crystal & functional & remark & result \\
\hline
reaction VCl4(g) + SiH2Cl2(g) → V(SiHCl2)Cl3(g) + HCl(g) & ωB97X-D3(BJ) & - & reaction entropy ΔSr (298 K, 1 bar) -1.3 J/(mol K); zero-point energy difference (products minus reactants) -6.3 kJ/mol \\
gas-phase reaction Mg(OAc)2 → Mg(OAc) + OAc & PBE0-D3(BJ) & not checked against measurements & ΔrS(298 K, 1 bar) 182 J/(mol K) \\